Calculated properties

[r2SCAN meta-GGA] AlIn4P5 (Cm, no. 8), neutral V_P (site 1 of 5), supercell of 30 atoms (remark: doubtful: the moment doesn't fit the electron count, so bands are partly filled on this k-mesh): M_tot per cell = 0.625 μ_B, maximum local spin moment = 0.058 μ_B
[DFT (PBEsol)] H3NaO5S (Cc, no. 9), N_O (site 5 of 5), N doping level: 5%: M_tot per cell = 1 μ_B
[DFT (PBEsol)] MgZnO2 (R-3m), N substituting for O, under -1.5% of biaxial strain in the (0001) plane ({111} on the underlying cubic axes), 1 in 26: M_tot per cell = 1 μ_B, maximum local spin moment = 0.376 μ_B
[r²SCAN+rVV10] Ge4SiSn3 (Cm, no. 8), neutral V_Sn (site 3 of 3), supercell of 32 atoms (remark: doubtful): M_tot per cell = 0.370 μ_B, maximum local spin moment = 0.048 μ_B
[r²SCAN+rVV10] Mg2HgZnO4 (Amm2), neutral Zn vacancy, 32-atom cell: M_tot per cell = 2 μ_B, maximum local spin moment = 0.336 μ_B
[optB86b-vdW] C2Na2Pd (P-3m1, no. 164), neutral Pd_Na, -2% biaxial strain in the (0001) plane of the ordered structure, 30-atom supercell (remark: doubtful): M_tot per cell = 0.985 μ_B
[revPBE+D3(BJ)] schafarzikite-type O4Sb2Zn, Cu_Zn, 1 in every 4 substituted: M_tot per cell = 1 μ_B, maximum local spin moment = 0.576 μ_B
[DFT (PBE)] GeN4SiZn2 (Pc, no. 7), neutral V_N (site 2 of 4), supercell of 32 atoms: M_tot per cell = 1 μ_B, maximum local spin moment = 0.141 μ_B
[WC] GeSi9 (R3m, no. 160), Ga_Si (site 5 of 9), 1 in every 36 substituted (remark: doubtful): M_tot per cell = 0.000 μ_B, maximum local spin moment = 0.000 μ_B
[DFT (PBEsol)] magnesite (MgCO3) (R-3c), N substituting for O, 1 in 18: M_tot per cell = 1 μ_B, maximum local spin moment = 0.536 μ_B
[PBEsol+D3(BJ)] tetragonal GeO2, neutral V_Ge, (001)-oriented, in-plane biaxial strain of -0.5%, supercell size 24 atoms (remark: doubtful: the moment doesn't fit the electron count, so bands are partly filled on this k-mesh): M_tot per cell = 3.692 μ_B, maximum local spin moment = 0.375 μ_B
[DFT (PBE)] K3NaCr2O8 (P-3m1), Br substituting for O (2-fold site), 12.5% Br: M_tot per cell = 1 μ_B, maximum local spin moment = 0.855 μ_B
[DFT-LDA] SnGeSiN4 (Pm), Ga substituting for Sn (site 1 of 2), 1 in 4 (remark: doubtful: the cell isn't fully relaxed): M_tot per cell = 0.000 μ_B, maximum local spin moment = 0.000 μ_B
[DFT (PBEsol)] Al3N4Y (Cm, no. 8), C_N (site 3 of 8), C doping level: 6.25%: M_tot per cell = 1 μ_B, maximum local spin moment = 0.396 μ_B
[AM05] GaInS3 (R3c, no. 161), Pb_Ga, 1 in every 8 substituted (remark: doubtful): M_tot per cell = 0.219 μ_B, maximum local spin moment = 0.030 μ_B
[HSE06 hybrid DFT] GeSi2 (P3m1, no. 156), Al_Si (next to 4 Si), 1 in every 16 substituted (remark: doubtful): M_tot per cell = 0.000 μ_B, maximum local spin moment = 0.000 μ_B
[DFT (PBEsol)] face-centered cubic Pt, Ni_Pt, Ni doping level: 12.5% (remark: doubtful): M_tot per cell = 2.03 μ_B
[DFT (PBE)] O2Ti (Fd-3m, no. 227), F_O, F doping level: 6.25% (remark: doubtful): M_tot per cell = 0.407 μ_B, maximum local spin moment = 0.063 μ_B
[DFT (PBE)] ClF2La2Sb (P4mm, no. 99), neutral V_F, supercell of 24 atoms: M_tot per cell = 1 μ_B, maximum local spin moment = 0.061 μ_B
[DFT (PBE)] AlInN2 (P3m1, no. 156), C_N (next to 4 Al), C doping level: 6.25% (remark: doubtful): M_tot per cell = 1 μ_B
[HSEsol] Al3SbP2 (Cc), neutral Sb vacancy, 36-atom cell (remark: doubtful): M_tot per cell = 0.000 μ_B, maximum local spin moment = 0.000 μ_B
[PBE+D3(BJ)] HfS3SeZr (P3m1, no. 156), Sb_Se (next to 3 Hf), 1 in every 6 substituted (remark: doubtful: the moment doesn't fit the electron count, so bands are partly filled on this k-mesh): M_tot per cell = 0.750 μ_B, maximum local spin moment = 0.140 μ_B
[PBEsol+D3(BJ)] SSeSn (P3m1, no. 156), P_Se (site 2 of 3), 1 in every 12 substituted (remark: doubtful): M_tot per cell = 0.336 μ_B, maximum local spin moment = 0.088 μ_B
[DFT (PBEsol)] SiC (R3m), neutral C vacancy, under -1% of biaxial strain in the (111) plane, 54-atom cell (remark: doubtful: the moment doesn't fit the electron count, so bands are partly filled on this k-mesh): M_tot per cell = 1.788 μ_B, maximum local spin moment = 0.144 μ_B